Calculated properties

compound, space group, system, functional, remark, result
BiGaTeO6, P-31c, -, GGA-PBE, -, volumetric mass density 6.96 g cm⁻³; energy relative to competing phases -51 meV per atom; E_coh per atom 4.24 eV per atom
In3Zr, Pm-3m, -, r²SCAN, -, B_0 81 GPa
VTaScB6, P-6m2, NM calculation, r²SCAN, -, volumetric mass density 7.11 g cm⁻³; E_coh per atom 6.82 eV per atom; DOS(E_F) 0.28 per eV per atom
CoLiO2, P-1, -, r²SCAN, the magnetic order is undecided, net magnetization 0.25 μ_B/atom